Simulation summary

a collision-limit estimate on ωB97M(2)//PBE0-D3(BJ) run on gas-phase reaction Ru(iPr-amd)2(CO)2 → Ru(iPr-amd)(CO)2 + iPr-amd, iPr-amd: N,N'-diisopropylacetamidinato (remark: not checked against measurements) finished: upper-limit estimate of log10(k∞ / s⁻¹) at T = 200 °C = -15.4, upper-limit estimate of log10(k∞ / s⁻¹) at T = 300 °C = -8.6, upper-limit estimate of log10(k∞ / s⁻¹) at T = 400 °C = -3.9
a collision-limit estimate on r²SCAN-D4//PBE0-D3(BJ) run on gas-phase reaction [GaMe2F]2 → 2 GaMe2F (remark: not checked against measurements) finished: upper-limit estimate of log10(k∞ / s⁻¹) at T = 200 °C = 1.5, upper-limit estimate of log10(k∞ / s⁻¹) at T = 300 °C = 4.6, upper-limit estimate of log10(k∞ / s⁻¹) at T = 400 °C = 6.8
a collision-limit estimate on ωB97M(2)//PBE0-D3(BJ) run on gas-phase reaction TiCl4(NH3) → TiCl4 + NH3 (remark: not checked against measurements) finished: upper-limit estimate of log10(k∞ / s⁻¹) at T = 200 °C = 10.1, upper-limit estimate of log10(k∞ / s⁻¹) at T = 300 °C = 11.3, upper-limit estimate of log10(k∞ / s⁻¹) at T = 400 °C = 12.1
a collision-limit estimate on ωB97M-V//PBE0-D3(BJ) run on gas-phase reaction CH3F → CH2F + H (remark: not checked against measurements) finished: upper-limit estimate of log10(k∞ / s⁻¹) at T = 200 °C = -29.3, upper-limit estimate of log10(k∞ / s⁻¹) at T = 300 °C = -21.2, upper-limit estimate of log10(k∞ / s⁻¹) at T = 400 °C = -15.4
a collision-limit estimate on PBE0-D3(BJ) run on gas-phase reaction NbCl3 → NbCl2 + Cl (remark: not checked against measurements) finished: upper-limit estimate of log10(k∞ / s⁻¹) at T = 200 °C = -30.0, upper-limit estimate of log10(k∞ / s⁻¹) at T = 300 °C = -22.0, upper-limit estimate of log10(k∞ / s⁻¹) at T = 400 °C = -16.3
a collision-limit estimate on PBE0-D3(BJ) run on gas-phase reaction Ag(tfac) → Ag + tfac, tfac: trifluoroacetylacetonato (remark: not checked against measurements) finished: upper-limit estimate of log10(k∞ / s⁻¹) at T = 200 °C = -9.6, upper-limit estimate of log10(k∞ / s⁻¹) at T = 300 °C = -5.0, upper-limit estimate of log10(k∞ / s⁻¹) at T = 400 °C = -1.8
a collision-limit estimate on PBE0-D3(BJ) run on gas-phase reaction [HfH4]2 → 2 HfH4 (remark: not checked against measurements) finished: upper-limit estimate of log10(k∞ / s⁻¹) at T = 200 °C = -3.0, upper-limit estimate of log10(k∞ / s⁻¹) at T = 300 °C = 0.3, upper-limit estimate of log10(k∞ / s⁻¹) at T = 400 °C = 2.6
a collision-limit estimate on r²SCAN-D4//PBE0-D3(BJ) run on gas-phase reaction InCl3(thf) → InCl3 + THF, thf: tetrahydrofuran (remark: not checked against measurements) finished: upper-limit estimate of log10(k∞ / s⁻¹) at T = 200 °C = 5.8, upper-limit estimate of log10(k∞ / s⁻¹) at T = 300 °C = 7.9, upper-limit estimate of log10(k∞ / s⁻¹) at T = 400 °C = 9.4
a collision-limit estimate on PBE0-D3(BJ) run on gas-phase reaction Ru(Me-amd)2(CO)2 → Ru(Me-amd)(CO)2 + Me-amd, Me-amd: N,N'-dimethylacetamidinato (remark: not checked against measurements) finished: upper-limit estimate of log10(k∞ / s⁻¹) at T = 200 °C = -10.1, upper-limit estimate of log10(k∞ / s⁻¹) at T = 300 °C = -4.5, upper-limit estimate of log10(k∞ / s⁻¹) at T = 400 °C = -0.6
a collision-limit estimate on CCSD(T)//PBE0-D3(BJ) run on gas-phase reaction Co(CO)4 → Co(CO)3 + CO (remark: not checked against measurements) finished: upper-limit estimate of log10(k∞ / s⁻¹) at T = 200 °C = 2.2, upper-limit estimate of log10(k∞ / s⁻¹) at T = 300 °C = 4.9, upper-limit estimate of log10(k∞ / s⁻¹) at T = 400 °C = 6.8
a collision-limit estimate on ωB97M(2)//PBE0-D3(BJ) run on gas-phase reaction Co(acac)(C4H6) → Co(acac) + butadiene, C4H6: butadiene, acac: acetylacetonato (remark: not checked against measurements; a ground state's spin is unsure) finished: upper-limit estimate of log10(k∞ / s⁻¹) at T = 200 °C = -4.4, upper-limit estimate of log10(k∞ / s⁻¹) at T = 300 °C = -0.3, upper-limit estimate of log10(k∞ / s⁻¹) at T = 400 °C = 2.6
a collision-limit estimate on ωB97M-V//PBE0-D3(BJ) run on gas-phase reaction Sn(tBu)Cl3 → SnCl3 + tBu (remark: not checked against measurements) finished: upper-limit estimate of log10(k∞ / s⁻¹) at T = 200 °C = -7.8, upper-limit estimate of log10(k∞ / s⁻¹) at T = 300 °C = -2.9, upper-limit estimate of log10(k∞ / s⁻¹) at T = 400 °C = 0.6
a collision-limit estimate on PBE0-D3(BJ) run on gas-phase reaction Al(NEtMe)3 → Al(NEtMe)2 + NEtMe (remark: not checked against measurements) finished: upper-limit estimate of log10(k∞ / s⁻¹) at T = 200 °C = -19.4, upper-limit estimate of log10(k∞ / s⁻¹) at T = 300 °C = -12.5, upper-limit estimate of log10(k∞ / s⁻¹) at T = 400 °C = -7.6
a collision-limit estimate on ωB97M-V//PBE0-D3(BJ) run on gas-phase reaction TaCl4(NEt2) → TaCl4 + NEt2 (remark: not checked against measurements) finished: upper-limit estimate of log10(k∞ / s⁻¹) at T = 200 °C = -13.0, upper-limit estimate of log10(k∞ / s⁻¹) at T = 300 °C = -7.2, upper-limit estimate of log10(k∞ / s⁻¹) at T = 400 °C = -3.2
a collision-limit estimate on CCSD(T)//PBE0-D3(BJ) run on the gas-phase reaction Se(NMe2)2 → Se(NMe2) + NMe2 (remark: not checked against measurements) finished: upper-limit estimate of log10(k∞ / s⁻¹) at T = 200 °C = -0.2, upper-limit estimate of log10(k∞ / s⁻¹) at T = 300 °C = 3.4, upper-limit estimate of log10(k∞ / s⁻¹) at T = 400 °C = 5.8
a collision-limit estimate on ωB97M(2)//PBE0-D3(BJ) run on gas-phase reaction Zr(NMe2)3(OtBu) → Zr(NMe2)2(OtBu) + NMe2 (remark: not checked against measurements) finished: upper-limit estimate of log10(k∞ / s⁻¹) at T = 200 °C = -20.7, upper-limit estimate of log10(k∞ / s⁻¹) at T = 300 °C = -13.6, upper-limit estimate of log10(k∞ / s⁻¹) at T = 400 °C = -8.6
a collision-limit estimate on ωB97M(2)//PBE0-D3(BJ) run on the gas-phase reaction SeH(OtBu) → SeH + OtBu (remark: not checked against measurements) finished: upper-limit estimate of log10(k∞ / s⁻¹) at T = 200 °C = -7.1, upper-limit estimate of log10(k∞ / s⁻¹) at T = 300 °C = -2.8, upper-limit estimate of log10(k∞ / s⁻¹) at T = 400 °C = 0.2
a collision-limit estimate on PBE0-D3(BJ) run on the gas-phase reaction Si(NH2)3(NMe2) → Si(NH2)3 + NMe2 (remark: not checked against measurements) finished: upper-limit estimate of log10(k∞ / s⁻¹) at T = 200 °C = -22.7, upper-limit estimate of log10(k∞ / s⁻¹) at T = 300 °C = -15.2, upper-limit estimate of log10(k∞ / s⁻¹) at T = 400 °C = -9.9
a collision-limit estimate on PBE0-D3(BJ) run on gas-phase reaction Hf(SiH3)Cl3 → HfCl3 + SiH3 (remark: not checked against measurements) finished: upper-limit estimate of log10(k∞ / s⁻¹) at T = 200 °C = -9.7, upper-limit estimate of log10(k∞ / s⁻¹) at T = 300 °C = -4.9, upper-limit estimate of log10(k∞ / s⁻¹) at T = 400 °C = -1.5
a collision-limit estimate on ωB97M-V//PBE0-D3(BJ) run on gas-phase reaction SiH2(NHtBu)2 → SiH2(NHtBu) + NHtBu (remark: not checked against measurements) finished: upper-limit estimate of log10(k∞ / s⁻¹) at T = 200 °C = -26.1, upper-limit estimate of log10(k∞ / s⁻¹) at T = 300 °C = -17.8, upper-limit estimate of log10(k∞ / s⁻¹) at T = 400 °C = -12.0
a collision-limit estimate on r²SCAN-D4//PBE0-D3(BJ) run on gas-phase reaction ZrF4(NHMe2) → ZrF4 + HNMe2 (remark: not checked against measurements) finished: upper-limit estimate of log10(k∞ / s⁻¹) at T = 200 °C = 6.2, upper-limit estimate of log10(k∞ / s⁻¹) at T = 300 °C = 8.3, upper-limit estimate of log10(k∞ / s⁻¹) at T = 400 °C = 9.7
a collision-limit estimate on CCSD(T)//PBE0-D3(BJ) run on gas-phase reaction TeH(SiMe3) → TeH + SiMe3 (remark: not checked against measurements; spin-orbit coupling is treated only roughly) finished: upper-limit estimate of log10(k∞ / s⁻¹) at T = 200 °C = -14.3, upper-limit estimate of log10(k∞ / s⁻¹) at T = 300 °C = -8.9, upper-limit estimate of log10(k∞ / s⁻¹) at T = 400 °C = -5.1
a collision-limit estimate on PBE0-D3(BJ) run on gas-phase reaction Ta(SiMe3)Cl4 → TaCl4 + SiMe3 (remark: not checked against measurements) finished: upper-limit estimate of log10(k∞ / s⁻¹) at T = 200 °C = -2.2, upper-limit estimate of log10(k∞ / s⁻¹) at T = 300 °C = 1.5, upper-limit estimate of log10(k∞ / s⁻¹) at T = 400 °C = 4.1
a collision-limit estimate on ωB97M(2)//PBE0-D3(BJ) run on the gas-phase reaction ScCp2(NCO) → ScCp2 + NCO (remark: not checked against measurements) finished: upper-limit estimate of log10(k∞ / s⁻¹) at T = 200 °C = -36.5, upper-limit estimate of log10(k∞ / s⁻¹) at T = 300 °C = -26.9, upper-limit estimate of log10(k∞ / s⁻¹) at T = 400 °C = -20.1
a collision-limit estimate on ωB97M(2)//PBE0-D3(BJ) run on the gas-phase reaction In(acac)3 → In(acac)2 + acac, acac: acetylacetonato (remark: not checked against measurements) finished: upper-limit estimate of log10(k∞ / s⁻¹) at T = 200 °C = -19.9, upper-limit estimate of log10(k∞ / s⁻¹) at T = 300 °C = -12.7, upper-limit estimate of log10(k∞ / s⁻¹) at T = 400 °C = -7.6
a collision-limit estimate on CCSD(T)//PBE0-D3(BJ) run on gas-phase reaction RhCp(cod) → RhCp + cod, cod: 1,5-cyclooctadiene (remark: not checked against measurements) finished: upper-limit estimate of log10(k∞ / s⁻¹) at T = 200 °C = -22.4, upper-limit estimate of log10(k∞ / s⁻¹) at T = 300 °C = -15.0, upper-limit estimate of log10(k∞ / s⁻¹) at T = 400 °C = -9.8
a collision-limit estimate on ωB97M(2)//PBE0-D3(BJ) run on gas-phase reaction [LiMe]2 → 2 LiMe (remark: not checked against measurements) finished: upper-limit estimate of log10(k∞ / s⁻¹) at T = 200 °C = -3.5, upper-limit estimate of log10(k∞ / s⁻¹) at T = 300 °C = 0.0, upper-limit estimate of log10(k∞ / s⁻¹) at T = 400 °C = 2.5
a collision-limit estimate on PBE0-D3(BJ) run on gas-phase reaction BCl2(OSiH3) → BCl2 + OSiH3 (remark: not checked against measurements) finished: upper-limit estimate of log10(k∞ / s⁻¹) at T = 200 °C = -47.4, upper-limit estimate of log10(k∞ / s⁻¹) at T = 300 °C = -35.8, upper-limit estimate of log10(k∞ / s⁻¹) at T = 400 °C = -27.7
a collision-limit estimate on ωB97M-V//PBE0-D3(BJ) run on gas-phase reaction BeF2 → BeF + F (remark: not checked against measurements) finished: upper-limit estimate of log10(k∞ / s⁻¹) at T = 200 °C = -59.7, upper-limit estimate of log10(k∞ / s⁻¹) at T = 300 °C = -46.3, upper-limit estimate of log10(k∞ / s⁻¹) at T = 400 °C = -36.9
a collision-limit estimate on CCSD(T)//PBE0-D3(BJ) run on the gas-phase reaction Si2Cl6 → Si(SiCl3)Cl2 + Cl (remark: not checked against measurements) finished: upper-limit estimate of log10(k∞ / s⁻¹) at T = 200 °C = -30.9, upper-limit estimate of log10(k∞ / s⁻¹) at T = 300 °C = -22.4, upper-limit estimate of log10(k∞ / s⁻¹) at T = 400 °C = -16.4
a collision-limit estimate on PBE0-D3(BJ) run on gas-phase reaction FeCl → Fe + Cl (remark: not checked against measurements; a ground state's spin is unsure) finished: upper-limit estimate of log10(k∞ / s⁻¹) at T = 200 °C = -22.9, upper-limit estimate of log10(k∞ / s⁻¹) at T = 300 °C = -16.3, upper-limit estimate of log10(k∞ / s⁻¹) at T = 400 °C = -11.7
a collision-limit estimate on ωB97M(2)//PBE0-D3(BJ) run on gas-phase reaction BiCl2(NEtMe) → BiCl2 + NEtMe (remark: not checked against measurements) finished: upper-limit estimate of log10(k∞ / s⁻¹) at T = 200 °C = -2.0, upper-limit estimate of log10(k∞ / s⁻¹) at T = 300 °C = 1.8, upper-limit estimate of log10(k∞ / s⁻¹) at T = 400 °C = 4.4